SiO2(101) (α-cristobalite, 4.9 single SiOH/nm²), reaction O-H* + RuO4 → O-RuO3(OH)*, 1.63 nm² cell by r2SCAN+rVV10 (remark: this method missed its lab check on barriers) => activation barrier (from the adsorbed state) 1.28 eV, transition-state energy (relative to the separated reactants) 0.83 eV
biaxially strained H-covered Si(001)-(2×1), ε = −3.0%, reaction Si2H6(g) + H* → SiH3* + SiH4(g) (exchange with a surface group; the molecule's Si atom gives one of its own H atoms to the leaving group, and takes the surface's) at a surface Si atom, 2.22 nm² cell by RPBE//r2SCAN+rVV10 (remark: not checked against measurements) => activation barrier (from the adsorbed state) 1.50 eV, transition-state energy (relative to the separated reactants) 1.93 eV, reverse barrier (from the adsorbed products) 1.91 eV, overall barrier (largest rise from any state to a later one, desorption included) 1.93 eV